DFT results

Ga6AlP6As (R3m), neutral Ga vacancy (site 4 of 6), 42-site supercell, all Δμ = 0 relative to the elemental phases | HSE06 (remark: doubtful: it includes the strain energy of another functional's geometry) | defect formation energy: 4.15 eV
ordered In0.4Al0.6N (I-4m2), neutral antisite Al on the In sublattice, 50-site supercell, all Δμ = 0 relative to the elemental phases | HSE06 (remark: doubtful: it includes the strain energy of another functional's geometry) | defect formation energy: -3.11 eV
TiMo3S6Se2 (Pm), neutral Mo vacancy (site 3 of 3), 24-site supercell, all Δμ = 0 relative to the elemental phases | PET-OMAD-S (machine-learned potential) (remark: doubtful: it includes the strain energy of another functional's geometry) | defect formation energy: 5.98 eV
AuCu (Pmma), neutral Au-on-Cu antisite, 32-atom cell, Cu-rich | r2SCAN | defect formation energy: 0.45 eV
Cd2Zn4SeTe5 (P1), neutral Te vacancy (site 5 of 5), 24-site supercell, all Δμ = 0 relative to the elemental phases | PBEsol | defect formation energy: 2.54 eV
Cs3Ag3P2 (R-3m), neutral Cs self-interstitial, 32-site supercell, all Δμ = 0 relative to the elemental phases | r2SCAN+SOC (remark: doubtful) | defect formation energy: 2.47 eV
Y3Au4Si4 (Immm), neutral antisite Si on the Au sublattice (4-fold site), 33-site supercell, all Δμ = 0 relative to the elemental phases | BEEF-vdW (remark: doubtful: it includes the strain energy of another functional's geometry) | defect formation energy: 0.79 eV
CaY6Se8 (Fm-3m), neutral B in an interstitial position, 60-site supercell, all Δμ = 0 relative to the elemental phases | r2SCAN+rVV10 (remark: doubtful) | defect formation energy: 2.17 eV
Na2Ti6O13 (C2/m), neutral O vacancy (site 1 of 7), 42-site supercell, all Δμ = 0 relative to the elemental phases | HSE06 (remark: doubtful: it includes the strain energy of another functional's geometry) | defect formation energy: 5.65 eV
Ti2Ir2CoCuAl2 (P-4m2), neutral antisite Cu on the Ir sublattice (site 2 of 2), 32-site supercell, all Δμ = 0 relative to the elemental phases | PET-OMat-S (machine-learned potential) | defect formation energy: 1.55 eV
Chevrel-phase YMo6S8, neutral S vacancy (next to 3 Mo and 1 Y), 30-site supercell, all Δμ = 0 relative to the elemental phases | PET-OMAD-S (machine-learned potential) | defect formation energy: 3.27 eV
InGa3Te2Se2 (P3m1), neutral antisite Ga on the Te sublattice (site 1 of 4), 48-site supercell, all Δμ = 0 relative to the elemental phases | r2SCAN+D3(BJ) | defect formation energy: 2.42 eV
Ca5InSi2 (Fmmm), neutral Ca vacancy (14-fold site), 32-atom cell, from the pure elements | HSE06 (remark: doubtful: it includes the strain energy of another functional's geometry) | defect formation energy: 2.02 eV
Nb2CN (Cmc2_1), neutral Nb vacancy, 32-site supercell, all Δμ = 0 relative to the elemental phases | r2SCAN | defect formation energy: 4.24 eV
In4HgTe3 (P2/c), neutral In vacancy (next to 1 Hg and 5 Te), 32-site supercell, all Δμ = 0 relative to the elemental phases | r2SCAN | defect formation energy: 0.55 eV
Nb4AlGeC2 (P-6m2), neutral antisite Nb on the Ge sublattice, 32-site supercell, all Δμ = 0 relative to the elemental phases | r2SCAN | defect formation energy: 1.78 eV